Compound & Symmetry & System & Theory & Remark & Result \\
\hline
rock-salt ZrN & Fm$\bar{3}$m & - & r²SCAN & not checked against measurements & (ħω_p)² 79.4 eV² \\
the reaction Al(C2H5)3* → Al(C2H5)2* + C2H5* on Al-terminated θ-CuAl2(001) precovered with 4.1 C2H5 per nm² & - & 1.46 nm² cell & r2SCAN+rVV10//rev-vdW-DF2 & the same calculation in rev-vdW-DF2 missed its lab check on clean surfaces' barriers; the surface itself rearranges; the layer rearranges into a higher form than its reference, and a lower one may exist; getting through the layer probably has a higher barrier & intrinsic activation energy of the surface step, from the adsorbed reactant 0.34 eV \\
cyclo[CH2CH2CH2CH2CH] adsorbed on Si-terminated ZrSi2(021) (axes c < a < b) & - & - & r2SCAN+rVV10//rev-vdW-DF2 & the same calculation in rev-vdW-DF2 missed its lab check & formation energy relative to CH$_4$(g) and H$_2$(g) 3.27 eV \\
rutile SnO2 & P42/mnm & Ti on Sn's site next to a vacancy of Sn, in the lowest form on its migration path & GGA-PBEsol & not checked against measurements & charge-state -4 relaxation volume, Fermi level pinned to the valence band edge 6.5 Å^3; relaxation volume (charge state -4, electron reservoir at the CBM) -27.8 Å^3 \\
the gas-phase protolysis MoOCl4 + CH3CH(CH3)OH → MoO(CH3CH(CH3)O)Cl3 + HCl & - & - & CCSD(T)//ωB97X-D3(BJ) & the same calculation in ωB97M-V missed its lab check on transition metals' reaction enthalpies & heat of reaction ΔH at 298 K -49.2 kJ mol⁻¹ \\
bare Mo(110) slab & - & reaction [S]* + MoO2Cl2 → Cl* + [S]MoO2Cl* at a full inhibitor layer of hexanethiol (bound by HexSH → C6H13* + S* + ½ H2; 2.6 per nm²), 10 Pa gas pressure, 1.54 nm² cell & transition-state theory on rev-vdW-DF2//r2SCAN+rVV10 & not checked against measurements; from a constrained structure, not a true saddle; with estimated vibrations & log10[k(400 °C)/s⁻¹] for the adsorbed precursor state reacting 9.9 \\
an O vacancy in amorphous InGaZnO4 & - & 168-atom sample no. 7 & r2SCAN + transition-state theory & a learned potential made the glass; not checked against measurements; corrected for the glass's own relaxation & common logarithm of the defect's effective diffusion coefficient in cm² s⁻¹, 100 °C, E$_F$ = E$_C$, trapping at charge 0 included -18.4; common logarithm of the defect's effective diffusion coefficient in cm² s⁻¹, 200 °C, E$_F$ = E$_C$, trapping at charge 0 included -14.7; common logarithm of the defect's effective diffusion coefficient in cm² s⁻¹, 300 °C, E$_F$ = E$_C$, trapping at charge 0 included -12.2; common logarithm of the defect's effective diffusion coefficient in cm² s⁻¹, 400 °C, E$_F$ = E$_C$, trapping at charge 0 included -10.6 \\
bulk solid InF$_3$ & R-3c & etch reaction InF3(s) + 2 CH3OH(g) → InF(OCH3)2(g) + 2 HF(g) & RPBE//r2SCAN+rVV10 & only r2SCAN+rVV10 has a lab check's verdict & overall reaction energy, normalized per atom removed 2.64 eV \\
CH$_3$CH$_2$CH$_3$(ads) on Ni(111) & - & - & rev-vdW-DF2 & this method missed its lab check on binding energies & Gibbs free energy change on adsorption (harmonic) at 200 °C and 10 Pa 0.71 eV; Gibbs free energy change on adsorption (harmonic) at 300 °C and 10 Pa 0.93 eV; Gibbs free energy change on adsorption (harmonic) at 400 °C and 10 Pa 1.14 eV \\
non-crystalline Al$_2$O$_3$ with 7.2 surface OH groups per square nanometer & - & reaction C4H10O3P* + H* → C4H10 + HO3P* at a full inhibitor layer of butylphosphonic acid (bound by BuPO3H2 + OH* → PC4H10O3* + H2O; 5.4 per nm²), 1.11 nm² supercell & rev-vdW-DF2//r2SCAN+rVV10 & r2SCAN+rVV10 missed its lab check on layers' densities and losses; a higher saddle may lie on the way; one patch of a glass that a learned potential made; other bonds change too; the slab has a lower form & kinetic barrier 3.25 eV \\
interstitial H near the a-ZrO$_2$/a-Al$_2$O$_3$ interface & - & 2.8 Å from interface 1 in a-ZrO$_2$, bonded to 1 O for q = +1 and to 2 Zr for q = -1, E$_F$ at the VBM of a-ZrO$_2$, relative to H$_2$ molecules & HSE & one site in one model; not checked against measurements & ΔH$_f$ (q = -1) 4.43 eV \\
the first transition state in the aqueous cleavage of the Si-N bond of Si(NH2)(OH)2-NH2 (a cluster model of silicon nitride) by acid hydrolysis with H3O⁺ & - & 3 further explicit waters, etchant at 1 mol/L, associative path; at this point: Si-O forms & B3LYP-D4/C-PCM & - & Si–N_LG distance (LG: leaving group) 1.845 Å; imaginary frequency (absolute value) 47 1/cm; bond-forming Si–O distance 3.041 Å; attack angle relative to the bond to the leaving group 175 deg \\
NMe3 adsorbed on bare Ir(111) & - & coverage 0.98 per nm², intact & r2SCAN+rVV10 & - & shortest bond from adsorbate N to surface Ir 2.25 Å; largest change in carbon-nitrogen bond length on adsorption 0.032 Å; largest change in carbon-hydrogen bond length on adsorption -0.010 Å \\
L12 Al$_3$Sc & - & Si incorporated on the Sc sublattice (Si$_\text{Sc}$) & r²SCAN & not checked against measurements & algebraically smallest eigenvalue of P$_{ij}$, the elastic dipole tensor (positive if the crystal expands) -1.1 eV; intermediate eigenvalue of the elastic dipole tensor (positive for lattice expansion) -0.5 eV; largest principal value of the elastic dipole tensor (positive for lattice expansion) -0.5 eV \\
electron-impact fragmentation of HCOCl gas into the cation HCO⁺ and the atomic anion Cl⁻ & - & - & r2SCAN-D4//ωB97X-D3(BJ) & not checked against measurements & thermochemical reaction threshold ΔE(0 K) 8.45 eV \\
hydrolysis of the Si–O bond in SiH(OH)$_2$–OSiH$_3$ (hydrogen silsesquioxane cluster model) in water & - & +3 explicit H2O, pure H2O, associative & ωB97M-V/C-PCM//B3LYP-D4 & this method missed its lab check; the change with temperature is unreliable & decadic logarithm of the Eyring–Polanyi rate per bond in s⁻¹ at 80 °C in neat water -1.9; decadic logarithm of the Eyring–Polanyi rate per bond in s⁻¹ at 160 °C in neat water -0.9 \\